DFT results

## gas-phase reaction Cr(Me-amd)3 + H2O → Cr(OH)(Me-amd)2 + HMe-amd, Me-amd: N,N'-dimethylacetamidinato
transition-state theory on r2SCAN-D4//PBE0-D3(BJ) results
remark: not checked against measurements; the saddle lies below the separated products; a lower saddle may have been missed; the barrier from the reactants' complex may be much higher
log10 of the pseudo-first-order rate constant in s⁻¹ at 100 Pa of co-reactant and 200 °C: -0.8
log10 of the pseudo-first-order rate constant in s⁻¹ at 100 Pa of co-reactant and 300 °C: -0.3
log10 of the pseudo-first-order rate constant in s⁻¹ at 100 Pa of co-reactant and 400 °C: 0.0

## gas-phase reaction Zr(OtBu)4 + H2O → Zr(OH)(OtBu)3 + tBuOH
transition-state theory on PBE0-D3(BJ) results
remark: not checked against measurements; the saddle lies below the separated products; the reactants first form a complex; the barrier from the reactants' complex may be much higher
log10 of the pseudo-first-order rate constant in s⁻¹ at 100 Pa of co-reactant and 200 °C: 1.2
log10 of the pseudo-first-order rate constant in s⁻¹ at 100 Pa of co-reactant and 300 °C: 1.0
log10 of the pseudo-first-order rate constant in s⁻¹ at 100 Pa of co-reactant and 400 °C: 0.9

## gas-phase reaction SiMe3(NMe2) + HF → SiMe3F + HNMe2
transition-state theory on PBE0-D3(BJ) results
remark: not checked against measurements; the barrier from the reactants' complex may be much higher
log10 of the pseudo-first-order rate constant in s⁻¹ at 100 Pa of co-reactant and 200 °C: 0.5
log10 of the pseudo-first-order rate constant in s⁻¹ at 100 Pa of co-reactant and 300 °C: 0.7
log10 of the pseudo-first-order rate constant in s⁻¹ at 100 Pa of co-reactant and 400 °C: 0.9